First-principles data

* tetragonal Gd<sub>2</sub>MoO<sub>2</sub> (I4/mmm, No. 139): DFT (PBEsol) near-Fermi-level density of states (DOS, window half-width ≈ 0.2 eV) 0.723 states/eV per atom, spin polarization near E<sub>F</sub> -77.59 %, highest spin moment of any atom 6.804 μB
* monoclinic BaAs<sub>2</sub>O<sub>6</sub> (C2/c, No. 15), +0.75% uniaxial strain along [001]: hybrid DFT (HSE06) calculated band gap E<sub>g</sub> 5.0 eV
* rhombohedral Cr<sub>5</sub>Al<sub>2</sub>CN<sub>2</sub> (R-3m, No. 166): DFT (PBEsol) (remark: not the ground state) calculated band gap E<sub>g</sub> 0.0 eV
* Ni5Al6 (Immm): PET-OMat-S (machine-learned potential) (remark: without LO-TO splitting) maximum zone-center phonon frequency (no LO-TO splitting) 370 cm^-1